r²SCAN+rVV10 gives a film of InGaP2(100) [zincblende (110)] on tetragonal BaTiO3(110) a work of separation of 1.20 J/m², a shortest distance across of 1.97 Å and an interface dipole of 2.02 eV.

r²SCAN+rVV10 gives Fm-3m TaC(100) on Pnma SnS(100) a shortest distance across of 2.59 Å and an interface dipole of 0.14 eV.

r²SCAN+rVV10 with HSE06 band edges gives Au(001) on TiO2-ended SrTiO3(001) (cubic perovskite structure) an electron barrier of 0.69 eV.

r²SCAN+rVV10 gives a film of WC(10-10) on InGaN2(100) [wurtzite (11-20)] a shortest distance across of 1.51 Å and an interface dipole of 1.11 eV.

a dielectric-dependent hybrid+SOC predicts that the interface of BiAlO3 with NaTaO3 on a (001) NaTaO3 substrate has a hole barrier from the first layer into the second of 0.627 eV, a theoretical first layer's gap of 2.861 eV and a theoretical second layer's gap of 4.481 eV.

HSE06+SOC predicts that the interface of CdTe with Mg0.375Cd0.625Te on a (001) CdTe substrate has an electron barrier from the first layer into the second of 0.337 eV, a hole barrier from the first layer into the second of 0.227 eV, a theoretical first layer's gap of 1.266 eV and a theoretical second layer's gap of 1.831 eV.

r²SCAN+rVV10 predicts that a film of HfH2(101) on Na2Te(111) (remark: this method failed a lab check: work of separation) has a work of separation of 0.39 J/m².

r²SCAN+rVV10 with HSE06 band edges gives YTaO4(010) covered by Bi(0001) an electron barrier of 1.34 eV.